DFT results

r2SCAN meta-GGA gives rhombohedral Mg12PSe11 (R3m, #160) a largest spin moment on one atom of 0.461 μB.

HSE06 hybrid DFT predicts that trigonal Hg2BeTe3 (P3m1, #156) has a formation energy of -0.26 eV per atom.

HISS predicts that monoclinic ZnGd2O4 (C2/m, #12) has a computed widest gap near the Fermi level of 5.282 eV, a computed gap between filled and empty levels of 5.282 eV and a largest spin moment on one atom of 6.923 μB.

HSE06 hybrid DFT gives the neutral point defect Cu_i in tetragonal gallium mononitride (P42/mnm, #136) (Ga-rich environment, 32 atoms per supercell) (remark: doubtful: it includes the strain energy of another functional's geometry) a formation energy of 5.09 eV.

GGA-PBEsol gives the neutral point defect V_Si in orthorhombic IrYSi (Pnma, #62) (24-atom simulation cell, with respect to the elemental phases) a formation energy of 3.11 eV.

r2SCAN meta-GGA gives the point defect Bi_Sn (site 3 of 3) in orthorhombic Sn4Pt3La2Mg (C222, #21) (sublattice concentration 1/12) a substitution energy of 0.22 eV.

r2SCAN meta-GGA predicts that trigonal ZnCdBa2O2S2 (P3m1, #156) has a hole mass (harmonic mean over directions) of 0.742 m_e.

GGA-PBEsol gives the (10-10) face of hexagonal Mn3Ti2Si (P63/mmc, #194) (8.2 Å thick layer) a computed band gap of 0.00 eV.

AM05 gives a (100) slab of MnNaRb2F6 (roughly 12 angstroms thick) an ionization energy of 4.45 eV.

r2SCAN meta-GGA gives the (110) surface of V2MoAu (P4/mmm) (11.0 Å film) a mean distance to the nearest neighbour of 2.568 Å, a distance between the film's outermost nuclei of 8.889 Å and a shortest distance between two atoms of 2.483 Å.

GGA-PBEsol gives the (11-20) face of hexagonal BeNaSb (P63/mmc, #194) (8.3 Å thick layer) an electron affinity of 3.30 eV.

PBEsol+D3(BJ) predicts that the point defect Cd_Cu in orthorhombic SnCu2MgSe4 (Pmn21, #31) (sublattice concentration 1/8) (remark: doubtful: it includes the strain energy of another functional's geometry) has a substitution energy of 0.04 eV.

r2SCAN meta-GGA gives the point defect Zn_Si in tetragonal tribarium silicate (I4/mcm, #140) (sublattice concentration 1/4) a net spin moment of the cell of 2 μB and a largest spin moment on one atom of 0.254 μB.

SOGGA predicts that the (010) face of orthorhombic NiNb4 (Fmmm, #69) (4.3 Å thick layer) has a density of states within about 0.2 eV of the Fermi level of 1.327 states/eV per atom.

HSE06 hybrid DFT gives tetragonal In2Zn2Sc2YLa (P-4m2, #115) a volume of 24.2 Å³ per atom.

vdW-DF-cx gives Fe3Pt2Pd3 (P-4m2) a density of states within about 0.4 eV of the Fermi level of 0.912 states/eV per atom, a spin polarisation near the Fermi level of -44.47 % and a largest spin moment on one atom of 2.994 μB.